Computed values

Q: What does transition-state theory on HSE06-D3(BJ)//r2SCAN+rVV10 give for the reaction PCl3(g) → PCl2* + Cl* (dissociative adsorption) at the two atoms of one dimer (bare Ge and bare Ge) on Ge(001)-(2×1):H surface, apart from the reacting sites (in-plane supercell area 2.56 nm²) (remark: r2SCAN+rVV10 missed its lab check on barriers; a higher saddle may lie on the way)?
A: The log10 of the rate of crossing the barrier in s⁻¹ (from the gas at 1 Torr, per free site, 300 °C) is 2.9, the log10 of the rate of crossing the barrier in s⁻¹ (from the gas at 1 Torr, per free site, 400 °C) is 2.7, the log10 of the rate of crossing the barrier in s⁻¹ (from the gas at 1 Torr, per free site, 500 °C) is 2.5, the log10 of the rate constant of crossing the barrier in s⁻¹ (from the adsorbed state, 300 °C) is 6.1, the log10 of the rate constant of crossing the barrier in s⁻¹ (from the adsorbed state, 400 °C) is 7.1 and the log10 of the rate constant of crossing the barrier in s⁻¹ (from the adsorbed state, 500 °C) is 7.8.

Q: What does LAK on r2SCAN geometries give for an O atom (bonded to 3 Ga; 3.44 Å from the defect) at interstitial H (charge -1; as H on metal; nearest metals Ga at 1.5 Å, Ga at 2.6 Å, Ga at 2.6 Å, Ga at 2.7 Å and Ga at 3.4 Å) in Ga2O3 (amorphous) (remark: such values missed their lab check; a learned potential made the glass; usually not the lowest form at this charge)?
A: The quadrupole coupling C_Q of ¹⁷O is 4.89 MHz.

Q: What does DFT-HSE06 give for an N atom (bonded to 1 Ge at 1.90 Å and 3 Ga at 1.98 to 2.00 Å; bonded to the added Ge; 1.5 Å into the GaN from the interface at the Ga face (0001) of GaN) at a Ga dangling bond (backed by three N) with Ge in place of the Ga (charge +1; spin moment 1 μB; 0.9 Å into the GaN from the interface at the Ga face (0001) of GaN) in a stack of Al2SiO5/GaN(0001) stack (remark: one small model of the interface)?
A: The intrinsic-atomic-orbital (IAO) charge of N (ground state) is -0.84 e.

Q: What does r2SCAN+rVV10//rev-vdW-DF2 give for the formation of N(CH3)2* and SiH3* from SiH3N(CH3)2* on the Si-terminated (10-12) face of TaSi2 precoated with silicon at 11.8 at./nm² (slab cell with a surface area of 1.53 nm²) (remark: the same calculation in rev-vdW-DF2 missed its lab check on clean surfaces' barriers; it binds differently on the clean surface)?
A: The energy of the transition state less that on the clean surface, both relative to the gas is 0.75 eV.

Q: What does LAK on r2SCAN geometries give for an In atom (neighbours O at 2.03, 2.04, 2.06 and 2.11 Å; nearest metal In at 3.24 Å; 2.44 Å from the defect) at an O vacancy (charge +2; the missing O was bonded to 1 In and 2 Ga; nearest metals In at 2.4 Å, Ga at 2.9 Å, In at 3.3 Å, Ga at 3.4 Å and Ga at 3.5 Å) in amorphous In-Ga-O with In:Ga = 1:1 (remark: such values missed their lab check, which had only other elements; a learned potential made the glass; includes a lasting rearrangement of the glass)?
A: The quadrupole coupling C_Q of ¹¹⁵In is -289 MHz and the field-gradient asymmetry η is 0.33.

Q: What does DD-PBE0 on r2SCAN+rVV10 geometries give for rutile-phase TiO2 containing 1 Mg and 1 W in place of Ti atoms per 16 formula units (most favourable arrangement found, vanishing stress tensor, Fmm2) (remark: not checked against measurements)?
A: The calculated band gap is 3.1 eV.

Task: estimate the rev-vdW-DF2 result for an ordered monolayer of the silanetriol C11H27NO3Si (O-H* + R-Si(OH)3 → O-Si(OH)2R* + H2O, R = 11-aminoundecyl) on 4H-SiC (0001) bearing a single OH on each uppermost Si atom (grafting density 4.88 molecules/nm², 2 per simulation cell) (remark: on the hexagonally stacked one of this polytype's two terraces; the silanes aren't cross-linked).
Answer: number of gauche bonds in the tails 0 per cell, mean number of bonds to the surface 1 per molecule and mean bond length from the molecule's Si to the surface's O 1.65 Å

Task: estimate the DFT-r2SCAN result for an O atom (bonded to 3 In; 3.45 Å from the defect) at interstitial H (charge -1; as a hydroxyl; nearest metals In at 2.6 Å, In at 2.7 Å, In at 2.8 Å, Zn at 3.2 Å and In at 3.2 Å) in amorphous indium gallium zinc oxide with an atomic ratio of In:Ga:Zn = 4:1:1 (remark: not checked against measurements; a learned potential made the glass; it may ionize in a larger cell; metals trap two of the electrons, and in HSE06 such forms are almost never as stable as charge +1; without the cell's charged background, about 0.2 eV higher per unit of positive charge; with the core hole its sign may differ).
Answer: initial-state O 1s binding-energy shift (relative to its element's mean in the defect-free film) -0.14 eV and initial-state O 1s binding-energy shift (relative to the same atom without the defect) -0.01 eV

Q: What does HSE06 on r2SCAN geometries give for an O atom (bonded to 4 In at 2.08 to 2.23 Å) in amorphous In-Zn-O with In:Zn = 5:1 (quenched structure 4, no defects) (remark: such values missed their lab check; a learned potential made the glass)?
A: The quadrupole coupling C_Q of ¹⁷O is 2.99 MHz.

Q: What does RPBE//rev-vdW-DF2 give for the reaction Ti(cyclo[CCHCHCHCH])* → Ti* + cyclo[CCHCHCHCH]* on Al-terminated γ-TiAl(110) precovered with 15.3 Al per nm² (slab cell with a surface area of 1.37 nm²) (remark: this method puts whole depositions too far uphill; the surface itself rearranges; the layer rearranges into a higher form than its reference, and a lower one may exist)?
A: The reaction energy (each species adsorbed separately) is 1.89 eV.

Q: What does rev-vdW-DF2 give for a single Pd adatom on bare TiN(111), ending in Ti?
A: The distance to the nearest Ti atom (at the easiest hop's saddle) is 2.46 Å, the height above the clean surface's outermost atom (at the easiest hop's saddle) is 1.93 Å, the Bader charge (at the easiest hop's saddle) is -0.94 e and the magnitude of its Hirshfeld spin moment (at the easiest hop's saddle) is 0.09 μB.

Task: estimate the DFT-PBEsol result for B/La co-substituted wurtzite AlN with cation-site fractions of 4.17% B and 4.17% La (zero pressure, single Al44B2La2N48 SQS realization, uniform (no nucleation or domain walls) switching through the layered hexagonal structure) (remark: not checked against measurements).
Answer: switching barrier 262.8 meV per formula unit, energy of the reversed state relative to the start, with the dopants left in place -7.1 meV per formula unit and spontaneous polarization (half the charge switched along c) 133.0 μC/cm²

Q: What does B3LYP-D4/C-PCM with no outer waters give for aqueous [Co(C3H4N2)2(OH)(H2O)2]⁺ (trigonal bipyramidal, quartet, ligand bound by 2 ring N, protonated at ring N ×2; ligand, in any protonation state: imidazole)?
A: The bond length from Co to the ligand's ring N is 2.047 Å, the bond length from Co to hydroxide is 1.915 Å, the shortest bond length from Co to water is 2.183 Å and the longest bond length from Co to water is 2.347 Å.

Task: estimate the CCSD(T)//ωB97X-D3(BJ) result for the gas-phase dissociative electron attachment e⁻ + triaz → (CH3)2CHNN + NiPr⁻ (parent molecule: the neutral radical of the 1,3-diisopropyltriazenido ligand) (remark: not checked against measurements).
Answer: thermochemical threshold energy at 0 K 1.39 eV

Q: What does LC-ωPBE-D3(BJ)/SMD//B3LYP-D4 with no outer waters give for the aqueous conversion of [Sn(C3H3O4)(H2O)3]⁺ (distorted seesaw, singlet, ligand bound by 1 carboxyl O, protonated at carboxyl O) to [Sn(C3H3O4)(H2O)2]⁺ (seesaw, singlet, ligand bound by 2 carboxyl O, protonated at carboxyl O) (balanced by liquid water; ligand, in any protonation state: malonate) (remark: not checked against measurements)?
A: The standard Gibbs energy change at 25 °C is 3.4 kJ/mol.

Q: What does r2SCAN+rVV10 in VASP give for a single In atom adsorbed on monolayer 1T-SnS2 (remark: this method missed its lab check on barriers; may depend on the cell and k-mesh)?
A: The hopping diffusion barrier in the easiest direction is 0.125 eV.